{"formula": "gaseous PMe2(NEtMe)", "case": "name: (ethylmethylamino)dimethylphosphine", "xc": "ωB97X-D3(BJ)", "vibrational zero-point energy [eV]": 5.117}
{"formula": "gaseous Te(NH2)(OtBu)⁻", "case": "doublet, anion of: amido(tert-butoxo)tellurium", "xc": "ωB97X-D3(BJ)", "vibrational zero-point energy [eV]": 4.050}